Simulation summary

| Formula | Symmetry | System | Method | Remark | Result |
|---|---|---|---|---|---|
| hydrogen-passivated silicon (111) surface | - | reaction SiCl2(g) + H* → SiHCl2* (insertion in a surface bond) at a surface Si atom, 1.15 nm² cell | ωB97M-V//r2SCAN+rVV10 | not checked against measurements | adsorption energy before reaction, E(adsorbed) − E(separated) -0.29 eV; E(product) − E(separated reactants) -1.72 eV |
| a-InGaZnO$_{4}$ | - | O atom (bonded to 2 In and 1 Ga; to 2 In, 1 Ga and 1 Zn without the defect; 2.03 Å from the defect) at an O vacancy (charge +2; the missing O was bonded to 3 In and 1 Ga; nearest metals Ga at 2.2 Å, In at 2.2 Å, In at 2.3 Å, In at 2.6 Å and Ga at 3.4 Å) | HSE06 on r2SCAN geometries | such values missed their lab check; a learned potential made the glass | electric quadrupole coupling constant C_Q of the O-17 nucleus 6.62 MHz |
| rhombohedral yttrium oxyfluoride | #166 | W substituting for Y (W$_{Y}$), in the growth that favours it most, with chemical potentials relative to the elements of 0 eV for W and -4.87 eV for Y | r2SCAN with HSE06 band edges | the defect may not keep this charge in a larger cell; an unsure finite-size correction; not checked against measurements | E$_{form}$ at the VBM (q = -5) 33.99 eV |
| (bis(trimethylsilyl)amido)diethylindium adsorbed on α-cristobalite SiO2(101) with 4.9 single silanols per nm² | - | coverage 0.61 per nm², intact | r2SCAN+rVV10 | this method missed its lab check | adsorbate binding energy E$_{b}$ (more negative = stronger binding) -1.19 eV |